We ran r²SCAN on rhombohedral CrV3Zr2 (space group R-3m, no. 166) and found that its lattice constant a is 5.345 Å, its lattice constant c is 11.71 Å, its density is 6.659 g/cm³ and its mean distance to the nearest neighbour is 2.615 Å. We ran HSE06 on hexagonal CsS4TlY2 (space group P-6m2, no. 187) and found that its calculated smallest direct gap is 3.500 eV. When rhombohedral CInY2 (space group R-3m, no. 166) is calculated with SG4, the mean Fermi velocity is 3.013 10⁵ m/s. We ran r²SCAN on orthorhombic ordered Cd0.2Hg0.2Zn0.6S (space group Imm2, no. 44) (remark: without LO-TO splitting) and found that its highest zone-center phonon is 319 cm⁻¹.